Simulation summary

r2SCAN ΔSCF on r2SCAN+rVV10 geometries gives a C atom (bonded to H and 2 C, and to 3 W of the surface) of intact adsorbed Ru(EtCp)2 on pristine W(110) (adsorbate coverage of 0.88 per nm²) (remark: not checked against measurements; partly dissociated, with a bond stretched by over 18%) a ΔE_B(C 1s) after adding the work function Φ of the adsorbate-free surface, relative to C bound to H, 2 C and Ru in gaseous (EtCp)2Ru (1.43, 1.43 and 2.18 Å from its non-H neighbors) of -0.40 eV. G0W0@ωB97X-D3(BJ)//ωB97X-D3(BJ) gives gaseous FeBr2 (name: iron dibromide) (remark: not checked against measurements) a binding energy of occupied level 13 counted down from the HOMO, degenerate levels counted once of 23.9 eV. r2SCAN+rVV10 gives the band of the O-H stretch of OH bonded to Hf (the 3rd highest in wavenumber of 3 such; one mode per cell) at the reacting site after the step O-Hf(NEtMe)(OH)2* + H2O → O-Hf(OH)3* + HNEtMe (earlier: Hf(NEtMe)4 binds at O-H and loses NEtMe as HNEtMe, then H2O replaces the grafted group's NEtMe with OH, releasing HNEtMe (twice)) on hydroxylated α-cristobalite SiO₂(101) (single silanols, 4.9 OH/nm²) (A_cell = 1.6 nm²) (remark: such values missed their lab check in r2SCAN+rVV10; the product may have lower forms) a harmonic normal-mode frequency of 3807 cm⁻¹, an anharmonicity-corrected wavenumber (Morse model) of 3623 cm⁻¹ and a harmonic wavenumber with deuterium substituted for hydrogen of 2771 cm⁻¹. PBEsol on HSE06 geometries predicts that Hf on Al's site next to La on Al's site in alpha-Al2O3 (R-3c) (charge 0, spin 1/2, about C3 symmetry) has a total net spin on aluminum atoms of 0.03 electrons, a total net spin on hafnium atoms of 0.47 electrons, a total net spin on lanthanum atoms of 0.18 electrons and a total net spin on oxygen atoms of 0.31 electrons.